Relaxed structures from a DFT study of As on Ga's site at the As core of the Frank partial of vacancy type in GaAs (F-43m)

They can include metastable forms and reference structures, such as a clean host or a free molecule. Learned potentials proposed many of the starting structures, and made any amorphous part.

The defect in the dipole's cell (As309Ga307), relaxed in r2SCAN:
616
Lattice="21.3215 -21.2769 -1.8854 20.0624 21.2769 1.9412 0 0 16.0337" pbc="T T T"
As 23.979 -11.882 0.047
Ga 26.298 -11.049 0.026
As 26.295 -8.589 0.033
Ga 28.538 -7.61 0.01
As 33.067 -7.428 0.037
Ga 7.863 -6.652 0.039
As 28.509 -5.202 0.024
Ga 24.006 -4.547 0.042
As 7.902 -4.191 0.026
Ga 30.55 -3.874 0.036
Ga 10.267 -3.623 -0.042
Ga 3.345 -2.975 0.026
As 24.095 -2.112 0.041
Ga 29.534 -1.695 0.035
Ga 26.357 -1.224 0.022
As 3.482 -0.494 0.036
As 37.707 -0.35 0.046
As 19.105 -18.342 0.089
Ga 21.494 -17.583 0.09
As 21.594 -15.12 0.069
Ga 23.957 -14.348 0.052
Ga 16.951 -14.1 0.075
As 17.004 -11.634 0.069
Ga 19.351 -10.949 0.063
Ga 12.433 -10.408 0.076
As 19.379 -8.498 0.062
As 12.446 -7.954 0.087
Ga 21.702 -7.756 0.052
Ga 14.811 -7.386 0.059
Ga 35.276 -6.244 0.054
As 21.705 -5.31 0.054
As 14.839 -4.953 0.062
Ga 17.184 -4.325 0.068
As 35.278 -3.723 0.05
Ga 37.638 -2.845 0.054
As 17.233 -1.905 0.092
Ga 19.549 -1.173 0.07
Ga 12.641 -0.583 0.095
Ga 14.945 2.114 0.225
As 12.582 1.765 0.855
Ga 9.473 7.616 1.821
Ga 7.402 3.483 1.902
As 7.414 6.13 1.907
As 14.142 7.697 1.939
As 9.53 10.07 1.885
Ga 11.69 11.366 1.923
Ga 27.5 -14.321 2.004
As 27.49 -11.806 2.032
Ga 29.684 -10.605 2.028
As 29.76 -8.144 2.037
Ga 25.153 -7.772 2.039
Ga 31.891 -6.765 2.046
As 25.149 -5.319 2.042
Ga 27.405 -4.384 2.028
As 31.884 -4.258 2.043
As 4.481 -3.867 2.031
Ga 6.865 -3.223 2.046
Ga 34.053 -2.925 2.048
As 27.72 -1.953 2.031
Ga 22.987 -1.251 2.05
As 7.114 -0.741 2.046
As 34.063 -0.301 2.04
Ga 4.793 0.287 2.021
Ga 38.948 0.456 2.049
Ga 31.87 0.994 2.029
As 22.982 1.177 2.048
Ga 25.29 1.952 2.034
As 4.966 2.789 1.999
As 32.156 3.475 2.02
Ga 34.541 4.032 2.022
As 25.299 4.358 2.024
As 18.542 4.526 2.048
Ga 27.645 4.923 2.02
Ga 20.83 5.303 2.029
As 34.656 6.517 2.011
As 27.728 7.355 2.004
As 20.854 7.741 1.996
Ga 30.107 7.858 2.006
Ga 23.168 8.475 1.998
Ga 16.382 8.611 1.973
As 30.128 10.314 1.997
As 23.19 10.917 1.982
As 16.324 11.049 1.952
Ga 25.53 11.594 1.987
Ga 18.628 11.876 1.966
As 25.56 14.037 1.975
As 18.64 14.329 1.955
Ga 20.978 15.101 1.965
As 21.037 17.559 1.955
As 22.682 -18.412 2.097
Ga 17.938 -17.489 2.092
As 25.143 -15.159 2.056
As 18.069 -15.01 2.078
Ga 20.433 -14.279 2.074
As 20.485 -11.815 2.066
As 13.551 -11.338 2.069
Ga 22.823 -11.05 2.053
Ga 15.902 -10.714 2.073
As 22.843 -8.59 2.053
As 15.921 -8.262 2.074
As 8.958 -7.578 2.051
Ga 18.268 -7.62 2.067
Ga 11.306 -6.969 2.061
As 18.288 -5.182 2.073
As 11.316 -4.487 2.061
Ga 20.603 -4.454 2.061
Ga 13.721 -4.104 2.066
As 20.679 -2.016 2.065
As 13.684 -1.706 2.068
Ga 16.065 -1.071 2.082
As 16.251 1.322 2.099
Ga 18.52 2.096 2.066
Ga 14.061 5.3 2.099
As 11.637 4.806 2.477
As 12.744 1.51 3.364
As 10.889 6.915 3.665
Ga 12.925 8.314 3.912
As 12.903 10.74 3.926
As 15.151 14.263 3.945
As 17.5 17.602 3.947
As 19.962 20.874 3.945
Ga 26.287 -11.054 4.038
As 26.287 -8.59 4.044
As 12.449 -7.94 4.042
Ga 28.51 -7.575 4.032
As 33.075 -7.455 4.044
As 28.494 -5.178 4.041
Ga 30.547 -3.87 4.044
As 35.277 -3.729 4.049
Ga 3.345 -2.972 4.026
Ga 29.531 -1.692 4.018
Ga 26.358 -1.229 4.046
As 3.482 -0.489 4
Ga 1.152 0.393 3.994
As 30.529 0.501 4.037
Ga 35.357 0.519 4.035
As 26.391 1.151 4.047
Ga 15.034 2.126 4.03
As 8.536 2.585 4.005
As 35.617 3.049 4.03
Ga 3.757 3.639 3.981
As 28.735 4.115 4.043
As 21.914 4.45 4.041
Ga 31.123 4.477 4.037
Ga 24.221 5.189 4.045
As 31.215 6.933 4.016
Ga 33.579 7.479 4.018
As 24.277 7.618 4.003
As 17.459 7.787 3.997
Ga 26.616 8.27 3.988
Ga 19.752 8.587 4.004
As 26.645 10.702 3.986
As 19.754 11.034 3.978
Ga 29.02 11.242 3.998
Ga 15.144 11.79 3.954
Ga 22.079 11.789 3.984
As 22.113 14.241 3.972
Ga 24.465 14.945 3.981
Ga 17.47 15.136 3.956
Ga 19.868 18.398 3.955
As 19.108 -18.342 4.099
Ga 21.498 -17.585 4.101
As 21.595 -15.122 4.08
Ga 23.957 -14.35 4.065
Ga 16.951 -14.105 4.08
As 23.971 -11.884 4.059
As 17.005 -11.639 4.074
Ga 19.352 -10.95 4.071
Ga 12.44 -10.394 4.058
As 19.38 -8.499 4.07
Ga 21.704 -7.758 4.059
Ga 14.81 -7.363 4.084
Ga 7.861 -6.657 4.061
Ga 35.276 -6.254 4.059
As 21.708 -5.312 4.062
As 14.829 -4.923 4.095
Ga 24.01 -4.55 4.05
Ga 17.181 -4.319 4.078
As 7.899 -4.192 4.067
Ga 37.636 -2.847 4.062
As 24.096 -2.115 4.055
As 17.231 -1.898 4.07
Ga 19.547 -1.165 4.059
Ga 12.693 -0.777 4.133
As 37.705 -0.351 4.051
Ga 8.235 0.08 4.128
As 19.552 1.266 4.098
Ga 21.854 2.017 4.054
As 15.174 4.521 4.088
Ga 17.44 5.354 4.051
Ga 10.264 -3.656 4.168
Ga 10.993 3.079 4.178
As 10.343 -1.236 4.808
Ga 28.607 1.826 4.8
Ga 9.574 7.33 5.798
As 9.608 9.884 5.834
As 7.369 6.136 5.892
As 14.006 7.542 5.945
Ga 11.69 11.325 5.929
Ga 27.51 -14.321 6.044
As 27.499 -11.812 6.034
Ga 29.721 -10.663 5.959
As 29.775 -8.183 6.004
Ga 31.889 -6.77 6.038
Ga 27.403 -4.375 6.048
As 31.884 -4.258 6.046
As 4.465 -3.86 6.038
As 27.737 -1.947 6.047
As 34.122 -0.333 6.046
Ga 4.66 0.328 6.021
Ga 31.929 0.873 6.038
Ga 25.216 1.911 6.042
As 4.956 2.81 5.989
As 32.153 3.411 6.028
Ga 7.385 3.585 5.996
Ga 34.526 4.022 6.032
As 25.34 4.339 6.031
Ga 27.671 5.058 6.026
Ga 20.808 5.291 6.047
As 34.655 6.509 6.024
As 27.716 7.454 6.012
As 20.866 7.733 6.004
Ga 30.112 7.879 6.014
Ga 16.263 8.526 5.985
Ga 23.177 8.477 6.006
As 30.137 10.33 6.005
As 23.193 10.917 5.99
As 16.289 10.988 5.964
Ga 25.537 11.576 5.996
Ga 18.598 11.846 5.976
As 25.562 14.026 5.988
As 18.626 14.307 5.964
Ga 20.969 15.091 5.971
As 21.035 17.553 5.961
As 22.694 -18.409 6.109
Ga 17.935 -17.488 6.098
As 25.151 -15.156 6.071
As 18.069 -15.008 6.087
Ga 20.433 -14.278 6.083
As 20.484 -11.814 6.075
As 13.541 -11.317 6.075
Ga 22.821 -11.048 6.065
Ga 15.901 -10.726 6.078
As 22.842 -8.589 6.064
As 15.923 -8.279 6.076
Ga 25.152 -7.772 6.052
As 8.977 -7.587 6.061
Ga 18.267 -7.624 6.075
Ga 11.36 -7.097 6.075
As 25.15 -5.319 6.055
As 18.284 -5.188 6.079
As 11.407 -4.668 6.081
Ga 20.598 -4.46 6.067
Ga 13.736 -3.998 6.103
Ga 6.832 -3.181 6.059
Ga 34.067 -2.943 6.053
As 20.65 -2.025 6.071
Ga 22.963 -1.261 6.057
Ga 16.189 -1.023 6.092
As 6.916 -0.65 6.074
Ga 38.955 0.454 6.057
As 22.937 1.166 6.055
As 16.037 1.382 6.144
Ga 18.376 2.113 6.087
As 18.505 4.539 6.078
Ga 13.894 5.095 6.069
As 13.837 -1.546 6.151
As 12.08 3.466 6.322
As 10.369 -1.191 7.338
Ga 28.609 1.828 7.273
As 10.725 6.862 7.852
Ga 12.837 8.217 7.941
As 12.879 10.677 7.937
Ga 26.301 -11.054 8.049
Ga 28.538 -7.612 8.024
As 33.067 -7.441 8.048
As 28.509 -5.204 8.039
As 7.912 -4.181 8.043
Ga 10.274 -3.623 7.982
Ga 3.351 -2.963 8.043
Ga 26.355 -1.224 8.04
Ga 8.318 0.195 7.956
Ga 1.157 0.395 8.029
As 30.529 0.5 8.037
As 26.394 1.155 8.035
As 8.583 2.807 8.034
As 35.617 3.046 8.036
Ga 3.776 3.643 7.996
As 28.736 4.121 8.012
As 21.918 4.448 8.046
Ga 31.125 4.478 8.017
Ga 24.224 5.188 8.018
As 31.216 6.934 8.016
Ga 33.576 7.494 8.022
As 24.277 7.617 8.014
As 17.452 7.783 7.986
Ga 26.617 8.267 8.033
Ga 19.748 8.584 7.994
As 26.644 10.698 8.011
As 19.753 11.031 7.982
Ga 29.017 11.237 8.01
Ga 15.115 11.767 7.958
Ga 22.078 11.789 7.99
As 22.111 14.242 7.979
As 15.142 14.251 7.952
Ga 24.461 14.949 7.984
Ga 17.464 15.13 7.963
As 17.5 17.601 7.955
Ga 19.874 18.401 7.963
As 19.985 20.878 7.954
As 19.104 -18.341 8.102
Ga 21.492 -17.581 8.103
As 21.597 -15.118 8.087
Ga 23.96 -14.345 8.079
Ga 16.953 -14.101 8.091
As 23.979 -11.881 8.066
As 17.006 -11.635 8.085
Ga 19.352 -10.949 8.08
Ga 12.435 -10.407 8.092
As 26.297 -8.593 8.051
As 19.38 -8.498 8.079
As 12.448 -7.952 8.104
Ga 21.702 -7.757 8.069
Ga 14.813 -7.382 8.076
Ga 7.868 -6.65 8.056
Ga 35.273 -6.253 8.067
As 21.705 -5.311 8.071
As 14.839 -4.947 8.081
Ga 24.006 -4.548 8.058
Ga 17.185 -4.32 8.086
Ga 30.549 -3.874 8.05
As 35.276 -3.728 8.065
Ga 37.635 -2.848 8.069
As 24.094 -2.113 8.057
As 17.231 -1.899 8.111
Ga 29.533 -1.695 8.05
Ga 19.549 -1.171 8.089
Ga 12.675 -0.574 8.127
As 3.492 -0.478 8.052
As 37.703 -0.352 8.062
Ga 35.355 0.517 8.058
As 19.556 1.261 8.059
Ga 21.856 2.015 8.059
As 15.091 4.533 8.123
Ga 17.375 5.353 8.082
Ga 14.927 2.131 8.248
Ga 10.729 4.337 8.16
As 12.564 1.766 8.927
Ga 9.48 7.574 9.804
As 14.098 7.666 9.946
As 9.539 10.035 9.893
Ga 11.685 11.35 9.926
Ga 29.687 -10.613 10.029
As 29.763 -8.15 10.047
Ga 27.406 -4.386 10.043
As 4.501 -3.845 10.044
Ga 6.89 -3.18 10.045
As 27.72 -1.954 10.047
As 7.165 -0.667 10.032
Ga 4.807 0.306 10.032
Ga 31.87 0.994 10.045
As 4.968 2.808 10.02
As 32.157 3.475 10.036
Ga 7.378 3.592 10.03
Ga 34.542 4.031 10.038
As 25.301 4.357 10.04
Ga 27.647 4.922 10.036
Ga 20.816 5.302 10.046
As 7.377 6.173 9.955
As 34.657 6.517 10.027
As 27.731 7.354 10.021
As 20.855 7.741 10.008
Ga 30.109 7.856 10.023
Ga 23.168 8.477 10.012
Ga 16.345 8.593 9.983
As 30.131 10.311 10.013
As 23.193 10.92 9.997
As 16.312 11.033 9.967
Ga 25.533 11.598 10.003
Ga 18.619 11.869 9.981
As 25.565 14.044 9.991
As 18.638 14.324 9.971
Ga 20.979 15.103 9.981
As 21.042 17.562 9.972
As 22.672 -18.411 10.11
Ga 17.938 -17.489 10.107
As 25.142 -15.159 10.087
As 18.07 -15.01 10.095
Ga 20.434 -14.28 10.092
Ga 27.499 -14.32 10.077
As 20.485 -11.815 10.083
As 27.49 -11.807 10.062
As 13.552 -11.339 10.085
Ga 22.823 -11.05 10.073
Ga 15.903 -10.714 10.089
As 22.844 -8.591 10.07
As 15.922 -8.263 10.09
Ga 25.154 -7.772 10.056
As 8.963 -7.582 10.064
Ga 18.269 -7.62 10.084
Ga 11.31 -6.969 10.077
Ga 31.89 -6.766 10.053
As 25.15 -5.32 10.059
As 18.289 -5.182 10.089
As 11.319 -4.484 10.084
Ga 20.604 -4.454 10.078
As 31.884 -4.259 10.055
Ga 13.723 -4.101 10.087
Ga 34.052 -2.925 10.062
As 20.679 -2.017 10.082
As 13.686 -1.699 10.104
Ga 22.987 -1.252 10.066
Ga 16.068 -1.065 10.106
As 34.062 -0.301 10.055
Ga 38.945 0.457 10.061
As 22.983 1.176 10.063
As 16.235 1.33 10.12
Ga 25.291 1.951 10.05
Ga 18.508 2.099 10.084
As 18.522 4.529 10.067
Ga 13.978 5.273 10.156
As 11.553 4.757 10.576
As 12.714 1.536 11.476
As 10.865 6.908 11.688
Ga 12.911 8.311 11.924
As 12.896 10.739 11.938
Ga 28.513 -7.578 12.044
Ga 3.345 -2.972 12.037
Ga 29.533 -1.693 12.034
As 3.477 -0.49 11.999
Ga 1.149 0.393 12.001
As 35.617 3.049 12.046
Ga 3.742 3.638 12.005
As 31.216 6.932 12.033
Ga 33.58 7.478 12.034
As 24.277 7.618 12.017
As 17.457 7.787 11.999
Ga 26.617 8.27 12.003
Ga 19.752 8.588 12.012
As 26.647 10.702 12.001
As 19.757 11.037 11.991
Ga 29.022 11.238 12.012
Ga 15.14 11.787 11.969
Ga 22.083 11.795 11.998
As 15.149 14.262 11.959
As 22.122 14.25 11.987
Ga 24.476 14.96 11.997
Ga 17.468 15.135 11.971
As 17.499 17.602 11.962
Ga 19.867 18.399 11.969
As 19.958 20.875 11.956
As 19.106 -18.342 12.115
Ga 21.494 -17.587 12.119
As 21.593 -15.123 12.1
Ga 23.955 -14.353 12.093
Ga 16.95 -14.106 12.097
As 23.971 -11.885 12.079
As 17.005 -11.64 12.09
Ga 19.352 -10.951 12.088
Ga 26.285 -11.048 12.061
Ga 12.44 -10.397 12.073
As 26.287 -8.586 12.063
As 19.381 -8.5 12.086
As 12.449 -7.943 12.058
Ga 21.704 -7.758 12.076
Ga 14.81 -7.366 12.1
As 33.071 -7.442 12.057
Ga 7.861 -6.662 12.067
Ga 35.276 -6.247 12.071
As 21.708 -5.312 12.079
As 28.496 -5.18 12.055
As 14.83 -4.927 12.112
Ga 24.01 -4.549 12.066
Ga 17.181 -4.321 12.094
As 7.898 -4.198 12.063
Ga 30.548 -3.872 12.058
As 35.277 -3.724 12.064
Ga 37.637 -2.844 12.076
As 24.097 -2.115 12.071
As 17.231 -1.901 12.09
Ga 19.547 -1.166 12.077
Ga 26.36 -1.23 12.063
As 37.706 -0.349 12.066
As 30.53 0.5 12.054
Ga 35.357 0.519 12.051
As 26.393 1.149 12.063
As 19.552 1.265 12.11
Ga 21.854 2.016 12.067
Ga 15.032 2.128 12.064
As 8.53 2.588 12.067
As 28.736 4.114 12.06
As 21.914 4.45 12.052
As 15.144 4.524 12.128
Ga 31.124 4.476 12.053
Ga 24.221 5.189 12.058
Ga 17.417 5.353 12.073
Ga 10.26 -3.659 12.193
Ga 12.678 -0.778 12.166
Ga 8.24 0.079 12.162
Ga 10.974 3.149 12.34
As 10.332 -1.246 12.845
Ga 28.608 1.826 12.817
Ga 9.564 7.342 13.799
As 7.391 6.08 13.944
As 9.601 9.901 13.851
Ga 11.686 11.343 13.935
Ga 29.713 -10.653 13.975
As 29.774 -8.175 14.022
As 6.86 -0.737 14.034
Ga 4.638 0.304 14.03
As 4.925 2.788 14.002
As 32.154 3.411 14.046
Ga 34.527 4.022 14.049
As 25.341 4.339 14.045
Ga 27.671 5.058 14.041
As 34.654 6.509 14.041
As 27.715 7.454 14.028
As 14.043 7.591 13.952
As 20.866 7.733 14.015
Ga 30.111 7.878 14.03
Ga 16.299 8.547 13.994
Ga 23.177 8.477 14.019
As 30.136 10.329 14.022
As 23.192 10.917 14.005
As 16.3 11.005 13.979
Ga 25.536 11.575 14.011
Ga 18.608 11.855 13.99
As 25.562 14.025 14.003
As 18.631 14.315 13.978
Ga 20.972 15.095 13.986
As 21.035 17.555 13.974
As 22.686 -18.413 14.127
Ga 17.936 -17.488 14.116
As 25.16 -15.166 14.09
As 18.066 -15.009 14.105
Ga 20.429 -14.279 14.1
Ga 27.527 -14.328 14.062
As 20.483 -11.814 14.093
As 27.5 -11.815 14.052
As 13.54 -11.318 14.092
Ga 22.819 -11.047 14.083
Ga 15.9 -10.727 14.094
As 22.842 -8.588 14.081
As 15.922 -8.281 14.092
Ga 25.151 -7.767 14.069
As 8.972 -7.587 14.075
Ga 18.266 -7.626 14.091
Ga 11.357 -7.103 14.09
Ga 31.889 -6.765 14.056
As 25.149 -5.315 14.072
As 18.285 -5.19 14.095
As 11.403 -4.68 14.099
Ga 20.599 -4.461 14.083
Ga 27.405 -4.377 14.064
As 31.884 -4.254 14.063
Ga 13.731 -4.007 14.119
As 4.443 -3.885 14.051
Ga 6.807 -3.234 14.054
Ga 34.068 -2.941 14.071
As 20.652 -2.025 14.087
As 27.739 -1.949 14.063
Ga 22.965 -1.262 14.073
Ga 16.18 -1.032 14.111
As 34.124 -0.331 14.064
Ga 38.956 0.454 14.073
Ga 31.93 0.873 14.055
As 22.938 1.165 14.069
Ga 25.217 1.911 14.057
Ga 18.385 2.111 14.101
Ga 7.36 3.475 14.089
As 18.513 4.537 14.084
Ga 13.898 5.159 14.12
Ga 20.814 5.292 14.057
As 13.827 -1.56 14.172
As 16.051 1.373 14.16
As 12.017 3.628 14.526
Ga 28.608 1.828 15.29
As 10.315 -1.201 15.372
As 10.817 7.162 15.871
Ga 8.139 0.099 15.962
Ga 1.155 0.391 16.047
As 8.581 2.529 16.005
Ga 3.768 3.628 16.016
As 28.734 4.122 16.029
Ga 31.124 4.478 16.034
Ga 24.226 5.188 16.032
As 31.215 6.935 16.033
Ga 33.575 7.493 16.039
As 24.274 7.617 16.03
As 17.467 7.789 16.003
Ga 26.614 8.266 16.049
Ga 12.979 8.361 15.958
Ga 19.758 8.585 16.01
As 26.641 10.697 16.027
As 12.908 10.775 15.953
As 19.754 11.031 15.998
Ga 29.013 11.238 16.025
Ga 15.15 11.815 15.975
Ga 22.077 11.784 16.006
As 22.103 14.234 15.995
As 15.155 14.284 15.968
Ga 24.45 14.932 16.001
Ga 17.476 15.147 15.979
As 17.506 17.612 15.97
Ga 19.878 18.405 15.978
As 19.988 20.881 15.967
As 30.529 0.501 16.054
Ga 35.357 0.517 16.077
As 26.393 1.155 16.052
As 19.562 1.259 16.074
Ga 21.86 2.014 16.075
As 35.617 3.046 16.054
As 21.922 4.448 16.058
As 15.138 4.522 16.119
Ga 17.409 5.358 16.095
As 10.536 4.771 16.177
